DFT results

Within PBE0-D3(BJ) on r2SCAN+rVV10 geometries, the reaction Si-C + HF → Si-F + H-C of one molecule with one Si-C bond in Si₃₆N₂₂C₂₈H₅₄ model of a-SiCN:H at 39 at% H (for one 1.89 Å bond chosen to give a low-energy product, with 1 H, 1 N and 2 C around the Si under attack and 1 H plus 3 Si around the leaving C, at 90°, 110° and 146° to the bond) (remark: not checked against measurements; the glass is a bond-switching model) is found to have an energy of the molecule beside the bond before it reacts (relative to the free gas and the empty glass) of -0.31 eV.